Computed values

According to transition-state theory on RPBE with r²SCAN+rVV10's prefactor, a single copper adatom on Ta(110) whose surface layer is a quarter Pb (remark: not checked against measurements; the added element's arrangement is assumed; the prefactor is assumed, and may be tenfold off) has a kex per path, adatom ↔ surface atom (T = 25 °C) of 1.0 s⁻¹, a kex per path, adatom ↔ surface atom (T = 100 °C) of 330 s⁻¹, a kex per path, adatom ↔ surface atom (T = 250 °C) of 230000 s⁻¹ and a kex per path, adatom ↔ surface atom (T = 400 °C) of 8.7e+06 s⁻¹.